Relaxed structures from a DFT study of interstitial Ga at the Lomer edge dislocation in Si (Fd-3m)

They can include metastable forms and reference structures, such as a clean host or a free molecule. Learned potentials proposed many of the starting structures, and made any amorphous part.

The host after the guest has left (Si560), relaxed in r2SCAN:
560
Lattice="19.118 -19.3038 -1.9265 19.1181 19.3038 1.9234 0 0 15.3992" pbc="T T T"
Si 17.507 -15.737 -0.055
Si 19.251 -17.226 -0.017
Si 21.256 -15.852 -0.007
Si 15.885 -11.694 -0.008
Si 19.642 -11.719 -0.009
Si 23.474 -11.719 0.003
Si 12.123 -11.574 -0.011
Si 14.043 -10.306 -0.008
Si 17.774 -10.328 -0.004
Si 21.556 -10.329 0
Si 25.448 -10.348 0.013
Si 8.275 -6.482 -0.005
Si 12.109 -6.482 -0.005
Si 15.813 -6.32 -0.004
Si 19.508 -6.2 0
Si 23.37 -6.164 0.009
Si 10.192 -5.243 -0.003
Si 6.496 -5.029 -0.004
Si 13.889 -5.03 -0.003
Si 17.557 -4.819 0
Si 21.364 -4.805 0.007
Si 25.246 -4.727 0.027
Si 33.347 -4.698 0.014
Si 9.007 -1.247 -0.002
Si 11.386 -1.248 -0.001
Si 5.434 -0.763 -0.003
Si 14.961 -0.763 0
Si 1.58 -0.7 -0.008
Si 18.822 -0.707 0.002
Si 22.685 -0.672 0.008
Si 35.959 -0.654 -0.022
Si 26.626 -0.584 0.046
Si 27.336 -5.986 0.077
Si 31.248 -5.96 0.077
Si 29.278 -4.472 0.231
Si 34.681 2.245 1.809
Si 18.949 -18.566 1.918
Si 21.413 -14.486 1.92
Si 17.624 -14.438 1.914
Si 19.564 -13.075 1.92
Si 23.405 -13.129 1.923
Si 15.82 -13.008 1.917
Si 10.191 -9.025 1.918
Si 14.04 -9.022 1.918
Si 17.768 -8.993 1.921
Si 21.54 -8.948 1.928
Si 25.43 -8.927 1.948
Si 8.262 -7.756 1.92
Si 12.119 -7.756 1.92
Si 15.88 -7.631 1.921
Si 19.607 -7.566 1.926
Si 23.448 -7.561 1.938
Si 10.196 -3.998 1.923
Si 6.602 -3.73 1.922
Si 13.793 -3.73 1.923
Si 17.348 -3.464 1.926
Si 21.132 -3.443 1.935
Si 33.662 -3.329 1.945
Si 8.514 -2.48 1.923
Si 11.879 -2.482 1.923
Si 5.023 -2.095 1.924
Si 15.374 -2.096 1.926
Si 19.142 -2.05 1.93
Si 22.946 -2.02 1.945
Si 35.706 -2.003 1.915
Si 7.958 1.903 1.925
Si 12.441 1.902 1.926
Si 3.975 2.034 1.92
Si 16.431 2.03 1.925
Si 20.282 2.062 1.925
Si 24.05 2.124 1.91
Si 31.002 2.366 1.925
Si 27.611 2.462 1.896
Si 10.199 3.123 1.927
Si 6.069 3.355 1.925
Si 14.332 3.354 1.927
Si 18.272 3.446 1.924
Si 22.081 3.487 1.912
Si 25.682 3.716 1.913
Si 32.91 3.676 1.923
Si 29.336 3.935 1.932
Si 8.259 7.505 1.936
Si 12.125 7.508 1.935
Si 16.026 7.59 1.929
Si 19.87 7.571 1.921
Si 23.61 7.617 1.917
Si 27.383 7.727 1.914
Si 10.19 8.956 1.942
Si 14.048 8.965 1.935
Si 17.95 8.969 1.921
Si 21.722 8.983 1.919
Si 25.46 8.996 1.917
Si 29.31 8.997 1.916
Si 23.689 12.985 1.918
Si 19.987 13.112 1.92
Si 16.115 13.163 1.93
Si 18.133 14.512 1.923
Si 21.944 14.487 1.921
Si 29.302 -8.906 1.951
Si 27.355 -7.474 1.973
Si 24.983 -3.376 1.967
Si 32.186 -1.536 2.028
Si 26.777 -1.893 2.061
Si 28.823 -3.141 2.555
Si 30.373 -1.583 3.557
Si 15.884 -11.694 3.841
Si 12.121 -11.573 3.838
Si 14.041 -10.305 3.843
Si 17.772 -10.328 3.847
Si 8.274 -6.483 3.846
Si 12.105 -6.482 3.846
Si 15.805 -6.321 3.848
Si 10.19 -5.243 3.848
Si 6.497 -5.029 3.848
Si 13.883 -5.03 3.848
Si 33.359 -4.742 3.843
Si 9.01 -1.248 3.849
Si 11.386 -1.249 3.849
Si 5.451 -0.762 3.85
Si 1.622 -0.695 3.847
Si 36.042 -0.637 3.837
Si 32.661 -0.132 3.804
Si 3.66 0.684 3.85
Si 30.423 0.978 3.773
Si 34.557 1.134 3.843
Si 27.967 1.216 3.828
Si 18.099 4.815 3.849
Si 21.908 4.828 3.848
Si 25.602 5.012 3.841
Si 33.01 4.995 3.836
Si 29.316 5.213 3.831
Si 16.103 6.177 3.848
Si 19.962 6.207 3.847
Si 23.674 6.307 3.843
Si 27.392 6.452 3.839
Si 31.233 6.454 3.836
Si 21.727 10.317 3.844
Si 25.461 10.28 3.843
Si 17.957 10.355 3.846
Si 16.042 11.744 3.845
Si 19.886 11.743 3.845
Si 23.62 11.672 3.844
Si 22.168 15.842 3.846
Si 18.396 15.877 3.847
Si 20.384 17.265 3.846
Si 19.249 -17.225 3.853
Si 21.255 -15.851 3.85
Si 17.511 -15.729 3.886
Si 19.637 -11.722 3.851
Si 23.459 -11.739 3.851
Si 25.429 -10.385 3.857
Si 21.551 -10.334 3.854
Si 19.492 -6.204 3.854
Si 23.341 -6.179 3.872
Si 31.242 -6.03 3.918
Si 17.546 -4.818 3.852
Si 21.342 -4.809 3.862
Si 25.204 -4.747 3.908
Si 14.951 -0.761 3.851
Si 18.799 -0.702 3.853
Si 22.641 -0.655 3.865
Si 26.429 -0.505 3.932
Si 7.572 0.553 3.851
Si 12.827 0.552 3.852
Si 16.752 0.678 3.852
Si 20.604 0.722 3.855
Si 24.404 0.837 3.851
Si 10.196 4.583 3.854
Si 6.182 4.751 3.852
Si 14.21 4.75 3.853
Si 8.237 6.048 3.855
Si 12.153 6.049 3.854
Si 14.05 10.394 3.868
Si 12.116 11.851 3.892
Si 27.239 -6.127 3.97
Si 29.172 -4.77 4.407
Si 31.967 -1.636 5.455
Si 33.593 -3.312 5.716
Si 26.927 -1.893 5.742
Si 30.981 2.329 5.703
Si 32.891 3.654 5.733
Si 29.337 3.925 5.721
Si 18.881 -18.578 5.769
Si 21.411 -14.486 5.78
Si 17.637 -14.421 5.809
Si 19.572 -13.062 5.793
Si 23.404 -13.131 5.784
Si 15.809 -13.02 5.756
Si 10.19 -9.027 5.769
Si 14.036 -9.023 5.77
Si 17.762 -8.994 5.774
Si 21.527 -8.957 5.785
Si 25.378 -9.004 5.806
Si 29.297 -8.941 5.79
Si 8.262 -7.757 5.772
Si 12.116 -7.757 5.771
Si 15.875 -7.632 5.774
Si 19.599 -7.569 5.779
Si 23.434 -7.58 5.793
Si 27.281 -7.598 5.826
Si 10.192 -3.997 5.774
Si 6.595 -3.729 5.774
Si 13.789 -3.729 5.774
Si 17.345 -3.461 5.776
Si 21.134 -3.433 5.78
Si 25.045 -3.288 5.784
Si 8.509 -2.479 5.774
Si 11.876 -2.481 5.776
Si 5.014 -2.095 5.774
Si 15.371 -2.095 5.776
Si 19.14 -2.047 5.779
Si 22.957 -2.021 5.785
Si 35.668 -1.997 5.758
Si 7.957 1.902 5.779
Si 12.44 1.902 5.779
Si 3.974 2.034 5.779
Si 16.429 2.03 5.779
Si 20.278 2.065 5.781
Si 24.045 2.126 5.796
Si 27.608 2.459 5.772
Si 10.197 3.122 5.781
Si 6.067 3.355 5.78
Si 14.331 3.353 5.779
Si 18.269 3.448 5.778
Si 22.078 3.488 5.785
Si 25.68 3.715 5.767
Si 8.253 7.486 5.784
Si 12.128 7.49 5.782
Si 16.037 7.572 5.774
Si 19.872 7.57 5.774
Si 23.611 7.617 5.77
Si 27.382 7.726 5.765
Si 10.188 8.927 5.788
Si 14.062 8.932 5.774
Si 17.952 8.965 5.773
Si 21.723 8.983 5.77
Si 25.46 8.996 5.768
Si 29.309 8.997 5.765
Si 23.691 12.984 5.77
Si 16.128 13.136 5.77
Si 19.993 13.107 5.771
Si 18.14 14.506 5.768
Si 21.948 14.487 5.771
Si 34.687 2.255 5.858
Si 29.263 -4.718 7.342
Si 26.553 -0.553 7.641
Si 31.992 -0.518 7.589
Si 19.218 -17.241 7.697
Si 21.232 -15.859 7.702
Si 17.412 -15.83 7.69
Si 15.873 -11.701 7.684
Si 19.641 -11.713 7.714
Si 23.455 -11.744 7.721
Si 12.117 -11.58 7.69
Si 25.425 -10.395 7.736
Si 14.036 -10.309 7.693
Si 17.765 -10.334 7.695
Si 21.554 -10.33 7.716
Si 8.273 -6.482 7.697
Si 12.106 -6.481 7.697
Si 15.809 -6.318 7.699
Si 19.503 -6.199 7.703
Si 23.369 -6.16 7.703
Si 27.288 -6.079 7.671
Si 31.271 -6.058 7.656
Si 10.19 -5.242 7.698
Si 6.494 -5.029 7.698
Si 13.886 -5.029 7.699
Si 17.554 -4.817 7.7
Si 21.36 -4.806 7.701
Si 25.245 -4.726 7.677
Si 33.326 -4.711 7.653
Si 9.003 -1.246 7.7
Si 11.382 -1.246 7.701
Si 5.429 -0.762 7.701
Si 14.956 -0.761 7.703
Si 1.569 -0.7 7.698
Si 18.814 -0.702 7.705
Si 22.672 -0.656 7.705
Si 35.941 -0.653 7.69
Si 7.558 0.551 7.703
Si 12.829 0.551 7.704
Si 3.628 0.678 7.701
Si 16.759 0.677 7.704
Si 20.62 0.72 7.706
Si 24.472 0.788 7.716
Si 34.144 0.791 7.663
Si 28.072 1.192 7.684
Si 30.463 1.204 7.677
Si 10.195 4.582 7.708
Si 6.181 4.749 7.708
Si 14.21 4.749 7.706
Si 18.098 4.816 7.705
Si 21.904 4.831 7.71
Si 25.601 5.011 7.695
Si 32.991 4.982 7.663
Si 29.329 5.182 7.661
Si 8.236 6.044 7.712
Si 12.153 6.046 7.709
Si 16.102 6.176 7.706
Si 19.959 6.209 7.705
Si 23.674 6.305 7.696
Si 27.405 6.431 7.676
Si 31.227 6.451 7.683
Si 14.079 10.342 7.704
Si 21.729 10.315 7.697
Si 25.461 10.279 7.694
Si 17.961 10.351 7.7
Si 16.045 11.735 7.696
Si 19.888 11.74 7.697
Si 23.62 11.672 7.696
Si 12.161 11.766 7.707
Si 22.155 15.842 7.697
Si 18.364 15.878 7.687
Si 20.364 17.263 7.692
Si 29.28 -3.129 9.393
Si 31.566 -1.905 9.509
Si 18.863 -18.589 9.616
Si 17.598 -14.469 9.607
Si 21.403 -14.492 9.629
Si 19.546 -13.094 9.62
Si 23.397 -13.135 9.642
Si 15.818 -13.007 9.613
Si 10.19 -9.028 9.618
Si 14.038 -9.022 9.618
Si 17.764 -8.996 9.622
Si 21.551 -8.934 9.63
Si 25.438 -8.923 9.637
Si 29.306 -8.906 9.63
Si 8.263 -7.758 9.621
Si 12.117 -7.758 9.62
Si 15.879 -7.632 9.622
Si 19.607 -7.568 9.626
Si 23.461 -7.55 9.631
Si 27.363 -7.47 9.638
Si 10.191 -3.995 9.623
Si 6.586 -3.727 9.623
Si 13.797 -3.726 9.624
Si 17.371 -3.46 9.626
Si 21.191 -3.435 9.626
Si 25.139 -3.345 9.614
Si 33.467 -3.337 9.591
Si 8.505 -2.479 9.624
Si 11.879 -2.48 9.625
Si 4.996 -2.097 9.624
Si 15.387 -2.096 9.626
Si 19.176 -2.05 9.626
Si 23.031 -2.018 9.622
Si 35.579 -2.016 9.605
Si 27.022 -1.888 9.56
Si 7.948 1.902 9.63
Si 12.44 1.902 9.631
Si 3.955 2.029 9.627
Si 16.432 2.029 9.63
Si 20.282 2.062 9.631
Si 24.061 2.107 9.636
Si 34.541 2.108 9.601
Si 30.993 2.447 9.594
Si 27.606 2.452 9.602
Si 10.194 3.122 9.634
Si 6.056 3.352 9.632
Si 14.331 3.353 9.633
Si 18.271 3.447 9.632
Si 22.088 3.474 9.636
Si 25.685 3.704 9.618
Si 32.913 3.7 9.6
Si 29.302 3.96 9.601
Si 8.254 7.487 9.641
Si 12.129 7.49 9.637
Si 16.036 7.574 9.635
Si 19.871 7.571 9.63
Si 23.613 7.613 9.623
Si 27.389 7.712 9.606
Si 10.191 8.928 9.643
Si 14.061 8.935 9.64
Si 17.951 8.966 9.628
Si 21.726 8.98 9.623
Si 25.466 8.986 9.614
Si 29.308 8.994 9.616
Si 23.688 12.984 9.622
Si 19.983 13.112 9.619
Si 16.106 13.162 9.602
Si 18.125 14.508 9.61
Si 21.941 14.485 9.621
Si 19.223 -17.241 11.538
Si 21.234 -15.861 11.549
Si 17.428 -15.816 11.523
Si 15.88 -11.697 11.544
Si 19.645 -11.713 11.532
Si 12.119 -11.578 11.538
Si 14.039 -10.308 11.541
Si 17.77 -10.331 11.547
Si 21.56 -10.324 11.545
Si 8.274 -6.481 11.545
Si 12.109 -6.481 11.545
Si 15.815 -6.317 11.547
Si 19.514 -6.197 11.55
Si 31.263 -6.004 11.548
Si 10.191 -5.243 11.547
Si 6.493 -5.029 11.547
Si 13.89 -5.029 11.547
Si 17.563 -4.818 11.549
Si 33.334 -4.72 11.533
Si 29.304 -4.54 11.492
Si 9.003 -1.246 11.549
Si 11.383 -1.246 11.55
Si 5.422 -0.764 11.549
Si 1.556 -0.705 11.544
Si 35.915 -0.663 11.531
Si 26.656 -0.57 11.532
Si 31.954 -0.563 11.486
Si 3.618 0.673 11.55
Si 24.515 0.757 11.546
Si 34.105 0.765 11.513
Si 28.108 1.222 11.531
Si 30.492 1.22 11.519
Si 25.603 5.002 11.546
Si 33.01 5.004 11.529
Si 29.304 5.205 11.533
Si 23.677 6.298 11.548
Si 27.388 6.448 11.54
Si 31.222 6.447 11.537
Si 21.725 10.319 11.545
Si 25.466 10.271 11.542
Si 17.948 10.367 11.544
Si 19.883 11.746 11.544
Si 23.623 11.666 11.544
Si 16.032 11.761 11.537
Si 22.128 15.844 11.545
Si 18.304 15.875 11.538
Si 20.323 17.256 11.542
Si 23.476 -11.716 11.557
Si 25.452 -10.344 11.568
Si 23.387 -6.153 11.557
Si 27.344 -6.009 11.558
Si 21.376 -4.805 11.552
Si 25.274 -4.723 11.553
Si 14.964 -0.763 11.552
Si 18.831 -0.707 11.552
Si 22.703 -0.671 11.551
Si 7.554 0.549 11.552
Si 12.833 0.549 11.553
Si 16.769 0.673 11.553
Si 20.64 0.713 11.552
Si 10.195 4.585 11.561
Si 6.178 4.75 11.558
Si 14.209 4.752 11.559
Si 18.098 4.817 11.558
Si 21.909 4.823 11.558
Si 8.236 6.049 11.566
Si 12.152 6.052 11.565
Si 16.101 6.18 11.563
Si 19.962 6.205 11.556
Si 14.053 10.392 11.551
Si 12.125 11.844 11.551
Si 17.637 -14.424 13.422
Si 34.569 2.129 13.418
Si 31.002 2.453 13.441
Si 18.892 -18.58 13.464
Si 21.417 -14.481 13.468
Si 19.573 -13.064 13.451
Si 23.411 -13.12 13.477
Si 15.816 -13.014 13.47
Si 10.192 -9.027 13.467
Si 14.041 -9.022 13.466
Si 17.772 -8.992 13.47
Si 21.548 -8.944 13.474
Si 25.451 -8.9 13.495
Si 29.307 -8.883 13.499
Si 8.263 -7.757 13.469
Si 12.12 -7.757 13.469
Si 15.882 -7.632 13.47
Si 19.612 -7.565 13.474
Si 23.458 -7.555 13.481
Si 27.377 -7.429 13.515
Si 10.193 -3.996 13.472
Si 6.588 -3.727 13.471
Si 13.799 -3.728 13.472
Si 17.373 -3.462 13.475
Si 21.194 -3.436 13.479
Si 25.143 -3.341 13.488
Si 33.478 -3.33 13.465
Si 29.302 -3.081 13.538
Si 8.507 -2.48 13.473
Si 11.881 -2.481 13.473
Si 4.998 -2.098 13.473
Si 15.389 -2.098 13.475
Si 19.179 -2.051 13.477
Si 23.034 -2.02 13.481
Si 35.588 -2.012 13.46
Si 27.037 -1.891 13.491
Si 31.592 -1.879 13.465
Si 7.951 1.902 13.477
Si 12.442 1.902 13.479
Si 3.959 2.029 13.473
Si 16.436 2.028 13.478
Si 20.29 2.056 13.477
Si 24.091 2.083 13.478
Si 27.617 2.437 13.47
Si 10.197 3.122 13.482
Si 6.059 3.352 13.48
Si 14.334 3.353 13.481
Si 18.277 3.444 13.479
Si 22.105 3.457 13.476
Si 25.698 3.696 13.472
Si 32.923 3.703 13.456
Si 29.305 3.958 13.462
Si 8.261 7.509 13.487
Si 12.126 7.512 13.486
Si 16.024 7.595 13.483
Si 19.863 7.581 13.472
Si 23.61 7.618 13.468
Si 27.388 7.717 13.471
Si 10.192 8.963 13.493
Si 14.047 8.972 13.489
Si 17.943 8.979 13.472
Si 21.721 8.984 13.469
Si 25.464 8.989 13.471
Si 29.309 8.995 13.466
Si 23.687 12.985 13.467
Si 19.981 13.113 13.469
Si 16.109 13.157 13.467
Si 18.119 14.506 13.466
Si 21.937 14.485 13.468
Si 32.086 -0.455 15.341
Si 34.194 0.827 15.345
Si 7.562 0.55 15.4
Si 12.833 0.549 15.401
Si 3.635 0.677 15.397
Si 16.765 0.674 15.401
Si 20.632 0.714 15.402
Si 24.5 0.756 15.414
Si 28.111 1.19 15.397
Si 30.502 1.22 15.364
Si 10.196 4.59 15.405
Si 6.185 4.756 15.402
Si 14.209 4.756 15.404
Si 18.096 4.82 15.401
Si 21.905 4.83 15.387
Si 25.601 5.012 15.387
Si 33.002 4.991 15.393
Si 29.327 5.189 15.398
Si 8.239 6.058 15.408
Si 12.152 6.059 15.407
Si 16.098 6.186 15.404
Si 19.959 6.21 15.391
Si 23.674 6.305 15.391
Si 27.403 6.436 15.398
Si 31.229 6.452 15.387
Si 21.724 10.319 15.394
Si 25.46 10.281 15.392
Si 14.041 10.417 15.418
Si 17.949 10.366 15.4
Si 19.883 11.746 15.394
Si 23.618 11.673 15.392
Si 16.035 11.763 15.401
Si 12.111 11.89 15.439
Si 22.132 15.843 15.394
Si 18.309 15.876 15.391
Si 20.328 17.256 15.393
